When the reaction Ru(CO)3(tmm·H)* + H2 → RuH(CO)3* + tmm·H2 on hydroxylated monoclinic ZrO2(-111), with 4.5 bridging OH per nm², carrying the product of O-H* + Ru(tmm)(CO)3 → O-Ru(CO)3(tmm·H)* (surface cell area 1.33 nm²) is calculated with r2SCAN+rVV10, the length of the new Ru-H bond in the product is 1.63 Å.

We ran r2SCAN+rVV10 on the reaction Ru(chd)(CO)2* + H2 → Ru(chd)(CO)(H2)* + CO (with the co-reactant's H-H bond parted) on amorphous SiO2 with 4.1 OH per nm², carrying the product of Ru(chd)(CO)3 → Ru(chd)(CO)2* + CO (surface cell area 1.45 nm²) (remark: one patch of a glass that a learned potential made; the precursor's own reaction is doubtful; the slab has a lower form) and found that its length of the new Ru-H bond in the product is 1.56 Å.